DFT results

compound & symmetry & case & method & remark & result & experiment \\
\hline
intermetallic TaAg₂Ga₃ & P4mm & - & optB88-vdW & doubtful & density of electronic states g(E) within roughly 0.2 eV on either side of the Fermi level 0.450 states/eV per atom & - \\
manganese cadmium oxide MnCd₃O₄ & Pmmm & - & DFT (LDA) & not the ground state & density of electronic states g(E) within roughly 0.2 eV on either side of the Fermi level 0.152 states/eV per atom; spin polarisation in the vicinity of the Fermi level 85.28 %; largest local spin magnetic moment μ_spin 4.657 μB & - \\
Hf2CrIn & P4/mmm & - & rev-vdW-DF2 & - & density of electronic states g(E) within roughly 0.2 eV on either side of the Fermi level 0.735 states/eV per atom; mean Fermi velocity ⟨vF⟩ 3.170 10⁵ m/s & - \\
intermetallic ZrInGa₂ & I-4m2 & - & DFT-HSE06 & - & density of electronic states g(E) within roughly 0.2 eV on either side of the Fermi level 0.244 states/eV per atom; mean Fermi velocity ⟨vF⟩ 8.646 10⁵ m/s; polycrystalline shear modulus in the Voigt-Reuss-Hill approximation 70.37 GPa; isotropic Young's modulus in the Voigt–Reuss–Hill (VRH) scheme 170.9 GPa; elastic tensor component C11 173.7 GPa; elastic tensor component C12 94.46 GPa & - \\
ε1-Cu3Ge & Pmmn & -1.5% uniaxial strain along [001] & DFT-HSE06 & - & density of electronic states g(E) within roughly 0.2 eV on either side of the Fermi level 0.197 states/eV per atom; strain energy 1.049 meV/atom; axial stress under uniaxial loading (tensile positive) -1.702 GPa & - \\
intermetallic Ti₂Mo & Fmmm & on the lattice of V2Mo & DFT-PBEsol & - & density of electronic states g(E) within roughly 0.2 eV on either side of the Fermi level 1.409 states/eV per atom; mean Fermi velocity ⟨vF⟩ 3.175 10⁵ m/s; directionally averaged bare plasma frequency 6.376 eV; ρ0λ averaged over transport directions 5.267 10⁻¹⁶ Ω m² & - \\
intermetallic W₂Nb & Cmcm & - & DFT-r2SCAN & - & density of electronic states g(E) within roughly 0.2 eV on either side of the Fermi level 0.403 states/eV per atom & - \\
AgIn & P21/m & - & DFT-r2SCAN & - & density of electronic states g(E) within roughly 0.2 eV on either side of the Fermi level 0.301 states/eV per atom; mean Fermi velocity ⟨vF⟩ 11.05 10⁵ m/s; directionally averaged bare plasma frequency 7.647 eV; ρ0λ averaged over transport directions 10.90 10⁻¹⁶ Ω m² & - \\
NaIn3 & I4/mmm & - & OFR2 & - & density of electronic states g(E) within roughly 0.2 eV on either side of the Fermi level 0.411 states/eV per atom; mean Fermi velocity ⟨vF⟩ 10.34 10⁵ m/s & - \\
CHf₄N₂ & I4/mmm & - & optB86b-vdW & - & density of electronic states g(E) within roughly 0.2 eV on either side of the Fermi level 0.472 states/eV per atom & - \\
indium gallium telluride In₂GaTe₃ & P-3m1 & -2% biaxial strain in the (0001) plane & vdW-DF2 & - & density of electronic states g(E) within roughly 0.2 eV on either side of the Fermi level 0.459 states/eV per atom; ⟨σ∥⟩ (tension positive) -1.085 GPa & - \\
intermetallic Pd₇Cd & Fm-3m & +2.4% uniaxial strain along [110], other dimensions held & r2SCAN+D3(BJ) & - & density of electronic states g(E) within roughly 0.2 eV on either side of the Fermi level 1.353 states/eV per atom; strain energy 6.623 meV/atom; axial stress under uniaxial loading (tensile positive) 5.536 GPa & - \\
Mn3ZnC & Pm-3m & -2.4% biaxial strain in the (110) plane & DFT-PBEsol & - & density of electronic states g(E) within roughly 0.2 eV on either side of the Fermi level 0.950 states/eV per atom; spin polarisation in the vicinity of the Fermi level -29.39 %; largest local spin magnetic moment μ_spin 1.664 μB; strain energy 11.61 meV/atom; ⟨σ∥⟩ (tension positive) -7.774 GPa & unstrained Mn3ZnC (cubic, Pm-3m): ordered moment 1.6 μB (for Mn, ferromagnetic cubic phase, between 233 K and 380 K) \\
tantalum niobium hafnium carbide TaNb₂HfC₄ & P3m1 & - & BEEF-vdW & - & density of electronic states g(E) within roughly 0.2 eV on either side of the Fermi level 0.496 states/eV per atom & - \\
intermetallic ScTa₅ & Cmmm & on the lattice of ScMo5 & DFT-PBEsol & - & density of electronic states g(E) within roughly 0.2 eV on either side of the Fermi level 1.356 states/eV per atom; directionally averaged bare plasma frequency 6.588 eV; ρ0λ averaged over transport directions 5.485 10⁻¹⁶ Ω m² & - \\
Sr2CdAu & Amm2 & on the lattice of Sr2MgAu & DFT-PBEsol & - & density of electronic states g(E) within roughly 0.2 eV on either side of the Fermi level 0.668 states/eV per atom; mean Fermi velocity ⟨vF⟩ 4.292 10⁵ m/s; directionally averaged bare plasma frequency 3.755 eV; ρ0λ averaged over transport directions 20.26 10⁻¹⁶ Ω m² & - \\